With PBEsol, we obtain for HfO₂:La (Pca2₁, 6.25% cation-site substitution, 1.56% of O sites vacant for charge balance) ((001) film at -2% biaxial strain, one quasi-random Hf30La2O63 cell, uniform polarization reversal with oxygen crossing the cation planes, through Pbcm) (remark: the same calculation in r2SCAN+rVV10 missed its lab check; real films switch at far lower fields) an E_c (intrinsic, max. path slope, forward) of 18.7 MV/cm and an intrinsic coercive field from max. dE/dP along the path, backward switching of 17.6 MV/cm.

Calculations on polar Pca2₁ HfO₂ with cation-site fractions of 9.38% Sc and 9.38% V (stress-free, one quasi-random Hf26Sc3V3O64 cell, uniform polarization reversal with oxygen crossing the cation planes, through Pbcm) with r²SCAN (remark: the same calculation in r2SCAN+rVV10 missed its lab check; real films switch at far lower fields) yield an E_c (intrinsic, max. path slope, forward) of 16.1 MV/cm and an intrinsic coercive field from max. dE/dP along the path, backward switching of 15.0 MV/cm.